Simulation summary

formula	space group	functional	highest zone-centre vibration of the computed cell [cm⁻¹]	energy of mixing from Si6CGe5 and Si6CSn5 in the C2 structure [meV/atom]
Si6CSn2Ge3	C2	PBEsol	661.6	12.54